DFT results

With HSE06+D3(BJ), we obtain for triclinic Pt₄S₃Se₄Te (space group P1) (remark: doubtful: it relaxed to a cell whose proportions differ from the given one's by over 8%) a theoretical energy gap between occupied and unoccupied states of 0.000 eV. With GGA-PBEsol, we obtain for monoclinic CaAgGa₄ (space group C2/m) a frequency of the lowest Γ-point optical mode (negative values denote imaginary frequencies) of 40.87 cm⁻¹.